Computed values

According to GGA-PBEsol, LiVPtHg (F-43m) (on the lattice of LiVPtZn) has an arithmetic mean of the Voigt and Reuss shear moduli of 50.29 GPa, a Young's modulus (Voigt–Reuss–Hill average) of 142.0 GPa, an elastic stiffness constant C11 of 287.8 GPa, an elastic stiffness constant C12 of 257.1 GPa and an elastic stiffness constant C44 of 105.0 GPa.